First-principles data

ReMn2B in Cmcm, (001) surface
functional: r2SCAN
surface energy per unit area: 2.42 J/m^2

Sn2InLi in #123, (001) facet
functional: r2SCAN
surface energy per unit area: 0.44 J/m^2

BeZrB in #194, (11-24) facet
functional: r2SCAN
surface energy per unit area: 2.79 J/m^2

ZrCoBi in F-43m, (210) surface, no spin
functional: r2SCAN
surface energy per unit area: 1.75 J/m^2

Cs2LuGaO4 in Cc, (110) surface
functional: r2SCAN
surface energy per unit area: 0.50 J/m^2

ReTi2Zr6 in #12, (31-2) facet
functional: r2SCAN
surface energy per unit area: 1.90 J/m^2

ordered W0.5Mo0.5O3 in #146, (10-11) facet
functional: r2SCAN
surface energy per unit area: 0.53 J/m^2

AlPtTa6 in #200, (100) facet
functional: r2SCAN
surface energy per unit area: 2.65 J/m^2